DFT results

| Crystal | Case | Method | Remark | Quadrupole coupling C_Q of ¹⁷O [MHz] | Field-gradient asymmetry η |
|---|---|---|---|---|---|
| non-crystalline InGaZnO4 | O atom (bonded to 1 In, 1 Ga and 2 Zn at 1.91 to 2.19 Å), quenched structure 3, no defects | r²SCAN | such values missed their lab check; a learned potential made the glass | 2.57 | 0.35 |